First-principles data

Task: estimate the DFT-r2SCAN result for the Ti-Zn-In compound Ti<sub>2</sub>ZnIn (#225).
Answer: ΔE<sub>f</sub> -0.15 eV atom⁻¹

Task: estimate the DFT-r2SCAN result for the cobalt ruthenium selenide CoRuSe<sub>4</sub> (#14).
Answer: ΔE<sub>f</sub> -0.41 eV atom⁻¹